Simulation summary

compound, system, method, remark, result
O vacancy near the o-HfO₂(100)/a-Al₂O₃ interface, "3-coordinated site (all Al) in amorphous Al₂O₃, 5.1 Å away from interface 2", hybrid DFT (HSE06), one site in one model; a metastable level; this method missed its lab check, "(+1/0) charge transition level above the VBM of orthorhombic HfO₂ 3.24 eV; (+1/0) charge transition level relative to the o-HfO₂ CBM, measured downward 2.79 eV; +1/0 CTL referenced to the VBM of amorphous Al₂O₃ 2.89 eV; CTL (+1/0) depth below the a-Al₂O₃ CBM 2.55 eV"
O vacancy near the o-HfO₂(100)/a-SiO₂ interface, located 0.3 Å inside the orthorhombic HfO₂ layer from interface 1, HISS, one site in one model; a metastable level in HSE06; includes a wider rearrangement of the stack; the same calculation in HSE06 missed its lab check, (+2/+1) charge transition level above the VBM of orthorhombic HfO₂ 5.38 eV; (+1/0) charge transition level above the VBM of orthorhombic HfO₂ 3.57 eV